[HSE06] monoclinic HfO2 (P21/c), Sr on Hf's site, charge -1, spin 1/2, about C1 symmetry, nucleus: Sr with 7 O at 2.28 to 2.48 Å, part of the defect, 2.38 Å from the atom with the most spin (remark: this charge is never the stable one): f-orbital spin population in the atom's PAW sphere = 0.002 electrons